Computed values

compound & case & functional & remark & result \\
\hline
interstitial O near the a-HfO2/a-In3GaZn2O8 interface & inside the amorphous HfO2 film, 5.9 Å off interface 1, +2 state bonded to 2 hafnium and 1 oxygen, -2 state bonded to 3 hafnium & DFT (r2SCAN) & one site in one model; the glass itself may hold the carrier; includes a wider rearrangement of the stack; the defect moves or rebonds away from this site; not converged with the cell's size; the same calculation in HSE06 missed its lab check & transition level above valence band of amorphous In3GaZn2O8 (0/-2) 0.49 eV \\
V_O plus 2 N replacing 2 neighboring O, near the a-Al2O3/a-In3GaZn2O8 heterointerface & 0.4 Å into the a-In3GaZn2O8 from interface 1 & HISS & one site in one model; a metastable level in HSE06; includes a wider rearrangement of the stack; a broken-symmetry spin state; the same calculation in HSE06 missed its lab check & transition level above valence band of amorphous In3GaZn2O8 (+3/+2) 2.19 eV; transition level above valence band of amorphous In3GaZn2O8 (+2/+1) 1.93 eV \\